Density, by material and method

### Cu2ZnSnS4 (I-4)
| source | value | notes |
|---|---|---|
| DFT-PBEsol | 4.678 g/cm³ | calculated |
| HSEsol | 4.68 g/cm³ | calculated |
| HSE06+D3 | 4.71 g/cm³ | calculated |
| DFT-HSE06 | 4.51 g/cm³ | calculated |
| DFT-PBE | 4.46 g/cm³ | calculated |
| DFT-r2SCAN | 4.6 g/cm³ | calculated |
| r²SCAN+rVV10 | 4.66 g/cm³ | calculated |
| experiment | 4.49 g/cm³ | tetragonal |
| experiment | 4.56 g/cm³ | kesterite |
| experiment | 4.564 g/cm³ | kesterite, 300 K, X-ray |

### NiAs-type FeSb (P63/mmc)
| source | value | notes |
|---|---|---|
| DFT-r2SCAN | 7.99 g/cm³ | calculated |
| experiment | 8.05 g/cm³ | hexagonal, X-ray diffraction |

### Mo (Im-3m)
| source | value | notes |
|---|---|---|
| DFT-PBE | 10.09 g/cm³ | calculated |
| DFT-PBEsol | 10.38 g/cm³ | calculated |
| r²SCAN+rVV10 | 10.26 g/cm³ | calculated |
| DFT (LDA) | 10.54 g/cm³ | calculated |
| DFT-r2SCAN | 10.18 g/cm³ | calculated |
| experiment | 10.2 g/cm³ | bcc, 298 K |
| experiment | 10.222 g/cm³ | 298 K, directly measured density |

### BeSO4·4H2O (I-4c2)
| source | value | notes |
|---|---|---|
| r²SCAN+rVV10 | 1.76 g/cm³ | calculated |
| experiment | 1.713 g/cm³ | tetragonal |

### Li3Bi (Fm-3m)
| source | value | notes |
|---|---|---|
| HSE06+D3 | 5.77 g/cm³ | calculated |
| experiment | 5.03 g/cm³ | X-ray density |

### weberite (Na2MgAlF7)
| source | value | notes |
|---|---|---|
| r²SCAN+rVV10 | 3.03 g/cm³ | calculated |
| DFT-r2SCAN | 2.99 g/cm³ | calculated |
| experiment | 2.97 g/cm³ | weberite, calculated from X-ray cell |

### sarcopside-type Mg3(PO4)2
| source | value | notes |
|---|---|---|
| DFT-r2SCAN | 3.06 g/cm³ | calculated |
| DFT-HSE06 | 3.04 g/cm³ | calculated |
| experiment | 2.76 g/cm³ | farringtonite |
| experiment | 2.74 g/cm³ | farringtonite, measured specific gravity |

### orthorhombic PbCl2
| source | value | notes |
|---|---|---|
| DFT-HSE06 | 5.431 g/cm³ | calculated |
| DFT-PBE | 5.45 g/cm³ | calculated |
| experiment | 5.85 g/cm³ | 293 K |
| experiment | 5.8 g/cm³ | cotunnite, specific gravity |